Computed values

Cu2 La1 Lu1 O2 Se2 (P4mm, tetragonal), F-on-O substitution (F_O), site fraction 1/8 | hybrid DFT (HSE06) | calculated widest gap in the density of states around EF: 2.026 eV | calculated gap between the highest occupied and lowest unoccupied levels: 0.000 eV
Cd1 P1 Sb1 Sn1 (I212121, orthorhombic), Pb-on-Sn substitution (Pb_Sn), site fraction 1/8 | hybrid DFT (HSE06) | calculated widest gap in the density of states around EF: 0.270 eV | calculated gap between the highest occupied and lowest unoccupied levels: 0.270 eV